Simulation summary

Pt2AgZn2(100) surface (P4/mbm), 7.3 Å film
functional: r2SCAN+SOC
N(E) within ~0.2 eV of EF: 0.293 states/eV per atom

MgPtCuIn(110) surface (F-43m), 6.7 Å film
functional: DFT-LDA
N(E) within ~0.2 eV of EF: 0.432 states/eV per atom

PdAg4Sn (C2/m)
functional: r²SCAN
N(E) within ~0.2 eV of EF: 0.298 states/eV per atom

CrAl3(0001) surface (P63/mmc), 4.5 Å film
functional: GGA-PBEsol
N(E) within ~0.2 eV of EF: 0.798 states/eV per atom
spin polarisation in the vicinity of the Fermi level: 12.71 %
maximum spin magnetic moment on a single atom: 2.149 Bohr magnetons
MCA energy (positive for easy-axis anisotropy): 0.017 meV/atom
MCA energy per film area (positive: easy axis, negative: easy plane): 0.088 mJ/m²
orbital contribution to the magnetic moment of the most magnetic element: 0.002 Bohr magnetons

Ti2NiAl(100) surface (I4/mmm), 4.1 Å film
functional: r²SCAN
N(E) within ~0.2 eV of EF: 1.041 states/eV per atom

Ta3Ru2Al (P4/mmm), (110) surface, 8.4 Å film
functional: vdW-DF-C09
N(E) within ~0.2 eV of EF: 0.602 states/eV per atom

CaNiSi2(11-20) surface (P63/mmc), 9.6 Å film
functional: DFT-LDA
N(E) within ~0.2 eV of EF: 0.434 states/eV per atom

YScSb2, (001) film, about 8 Å thick ({110} on the underlying cubic axes)
functional: WC+SOC
N(E) within ~0.2 eV of EF: 0.269 states/eV per atom

LaNiGeN (P4/nmm)
functional: DFT-LDA
N(E) within ~0.2 eV of EF: 0.508 states/eV per atom

Co4PtNi (Pmm2)
functional: HSE
N(E) within ~0.2 eV of EF: 0.314 states/eV per atom
spin polarisation in the vicinity of the Fermi level: -38.26 %
maximum spin magnetic moment on a single atom: 2.209 Bohr magnetons

TiV3(100) surface (P4/nmm), 8.9 Å film
functional: HSE
N(E) within ~0.2 eV of EF: 0.802 states/eV per atom

Ta8Ru(100) surface (I4/mmm), 9.7 Å film
functional: MS-B86bl
N(E) within ~0.2 eV of EF: 0.960 states/eV per atom